Computed values

Within r²SCAN+rVV10, HCl-adsorbed InP(110) (surface density 2.0 HCl nm⁻², no preadsorbed species) (1.47 nm² supercell) (remark: from a provisional projection) is found to have an average ICOHP of the H-P bonds for added H coordinated to 1 P of -6.50 eV and a mean ICOBI per H–P bond, added H with 1 P neighbours of 0.95.